Calculated properties

InGeAsS (space group R3m) (wavelength: 580, thickness: 500, diameter: 5, bias: 0, gap: HSE06, bands: semilocal) was studied in HSE06, with r²SCAN's spin-orbit correction, where its theoretical energy gap of the photodiode's absorbing layer equals 1.28 eV. Within HSE06, with r²SCAN's spin-orbit correction, ordered Ge0.3125Si0.6875 (space group P1) is found to have a theoretical energy gap of the photodiode's absorbing layer of 1.04 eV. wurtzite CdS (space group P63mc) was studied in HSE06, with r²SCAN's spin-orbit correction, where its theoretical energy gap of the photodiode's absorbing layer equals 2.27 eV. GaZnKAs2 (space group Pnma) (wavelength: 850, thickness: 1500, diameter: 30, bias: 3, gap: HSE06, bands: hse06) was studied in HSE06, with r²SCAN's spin-orbit correction, where its theoretical energy gap of the photodiode's absorbing layer equals 0.78 eV. SnCdSe3 (space group C2221) (wavelength: 470, thickness: 400, diameter: 20, bias: 0.8, gap: HSE06, bands: semilocal) was studied in HSE06, with r²SCAN's spin-orbit correction, where its theoretical energy gap of the photodiode's absorbing layer equals 1.79 eV. Within HSE06, with r²SCAN's spin-orbit correction, CdGaAsS (space group Pmn21) (wavelength: 530, thickness: 600, diameter: 10, bias: 0.5, gap: HSE06, bands: semilocal) is found to have a theoretical energy gap of the photodiode's absorbing layer of 1.47 eV. Zn2BaSe3 (space group Pmn21) (wavelength: 355, thickness: 2000, diameter: 80, bias: 5, gap: HSE06, bands: semilocal, shift: 0.9) was studied in HSE06, with r²SCAN's spin-orbit correction and a shift set by hand (remark: with an input set by hand), where its theoretical energy gap of the photodiode's absorbing layer equals 3.26 eV. Within HSE06, with r²SCAN's spin-orbit correction, ordered Ga0.25Al0.75N (space group Pmn21) (wavelength: 193, thickness: 2000, diameter: 80, bias: 5, gap: HSE06, bands: semilocal) is found to have a theoretical energy gap of the photodiode's absorbing layer of 4.96 eV. InBi3S6 (space group R3m) was studied in HSE06, with r²SCAN's spin-orbit correction, where its theoretical energy gap of the photodiode's absorbing layer equals 0.66 eV. Within HSE06, with r²SCAN's spin-orbit correction, GaInMgTe2Se2 (space group R3m) is found to have a theoretical energy gap of the photodiode's absorbing layer of 1.67 eV. Within HSE06, without spin-orbit coupling, TmKO2 (space group R-3m) (wavelength: 213, thickness: 1200, diameter: 40, bias: 3, gap: HSE06, bands: semilocal) (remark: 4f levels left out) is found to have a theoretical energy gap of the photodiode's absorbing layer of 5.66 eV. Within HSE06, with r²SCAN's spin-orbit correction, AlZnAuLi3As3 (space group C2221) (wavelength: 780, thickness: 2500, diameter: 30, bias: 5, gap: HSE06, bands: semilocal) is found to have a theoretical energy gap of the photodiode's absorbing layer of 1.02 eV.